| crystal | space group | system | theory | remark | result |
|---|---|---|---|---|---|
| Al5 Co1 Ni1 Ti4 | #6 | (010) biaxial strain, ε = -2% | HISS | doubtful | E(ε) − E(0) 11.21 meV/atom |
| C2H7N3O2 | #2 | (010) biaxial strain, ε = +1.2% | r2SCAN+D3(BJ) | - | E(ε) − E(0) 0.187 meV/atom; half-trace of the in-plane stress tensor (compression negative) 0.354 GPa |
| Al1 O1 Sc3 | #221 | +3% biaxial strain in (111), no Poisson relaxation | MACE-MPA-0 (machine-learned potential) | - | E(ε) − E(0) 20.24 meV/atom; half-trace of the in-plane stress tensor (compression negative) 5.983 GPa |
| C1 Si5 Sn4 | #160 | (11-20) biaxial strain, ε = +0.5% | PET-OMAD-S (machine-learned potential) | - | E(ε) − E(0) 0.561 meV/atom; half-trace of the in-plane stress tensor (compression negative) 0.736 GPa |
| Ni1 Pt1 Te10 | #12 | (001) biaxial strain, ε = -1% | SevenNet-l3i5 (machine-learned potential) | - | E(ε) − E(0) 0.806 meV/atom; half-trace of the in-plane stress tensor (compression negative) -0.438 GPa |
| Co1 Nb3 Ni2 Si3 | #156 | (0001) biaxial strain, ε = +1% | PET-OMat-S (machine-learned potential) | - | E(ε) − E(0) 1.422 meV/atom; half-trace of the in-plane stress tensor (compression negative) 1.465 GPa |
| Ba4 P1 Rh1 | #12 | (001) biaxial strain, ε = +1.6% | MACE-MPA-0 (machine-learned potential) | - | E(ε) − E(0) 1.435 meV/atom; half-trace of the in-plane stress tensor (compression negative) 0.306 GPa |
| Cl5 Cs2 Tl1 | #107 | ε = +1.5% along [110], all other strain components zero | PET-OMat-S (machine-learned potential) | - | E(ε) − E(0) 0.252 meV/atom; uniaxial stress (tension positive) 0.134 GPa |